First-principles data

Compound, System, Theory, Remark, "Solute segregation energy, referenced to a substitutional site in bulk Ru (negative values favour segregation) [eV]"
Sn impurity at the (10-13) symmetric tilt boundary with [1-210] tilt axis in hexagonal close-packed Ru, "solute swapped for a Ru atom 3.6 Å from the plane of the boundary, one per 0.67 nm² of boundary area", DFT (r2SCAN), this method missed its lab check, -0.06